Calculated properties

Compound  Space group  Case  Functional  Remark  Result
sapphire (aluminum oxide)  -  Ti on the Al site paired with Si on the Al site  PBE0  -  binding energy (positive if they attract) (Si_Al(+1) + Ti_Al(+1) → Si_Al–Ti_Al(+2)) -0.36 eV; binding energy (positive if they attract) (Si_Al(+1) + Ti_Al(0) → Si_Al–Ti_Al(+1)) 0.12 eV; binding energy (positive if they attract) (Si_Al(+1) + Ti_Al(-1) → Si_Al–Ti_Al(0)) 0.56 eV; binding energy (positive if they attract) (Si_Al(-1) + Ti_Al(-1) → Si_Al–Ti_Al(-2)) 0.22 eV
orthorhombic Cu2SiSeS2  Imm2  self-trapped hole (STH)  r²SCAN  no self-trapped carrier was found  trapping energy 0.00 eV
ZnBe3O4  I-42m  (110) surface, ending in O over 2 Be, from the bulk band edges  r²SCAN  -  ionization potential 7.44 eV
Co2FeAl0.5Si0.5  Fm-3m  random solid solution  r²SCAN  -  mean sizes of spin moments in atomic spheres (Co) 1.42 μB; mean sizes of spin moments in atomic spheres (Fe) 3.01 μB; mean sizes of spin moments in atomic spheres (Al) 0.07 μB
tetragonal copper titanium sulfide (Cu4TiS4)  I-42m  (102) facet, Cu4TiS4-terminated, with Cu4TiS4 beneath  r²SCAN  -  filled surface states above valence top 0.38 eV; empty surface states below conduction bottom 1.05 eV; tensile surface stress averaged over directions 0.3 N/m
monoclinic Cs2GeSe3  C2/m  (001) facet, terminated by half a plane of Se, with CsGe beneath, from the bulk band edges  r2SCAN+rVV10  -  electron affinity 3.28 eV
tetragonal Ca4AsPO  I4mm  Li on the Ca site, 4b position, fractional coordinates 0, 0.5, 0.17, optimal growth conditions for forming the defect  r2SCAN with HSE06 band edges  -  formation energy with Fermi level at valence band top (charge 0) 1.21 eV; formation energy with Fermi level at valence band top (charge -1) 1.22 eV
Pt7Cu  Fm-3m  dilute Sc solute  r²SCAN  it replaces Cu; with a chemical potential of -0.66 eV for the replaced atom  heat of solution from its element -4.65 eV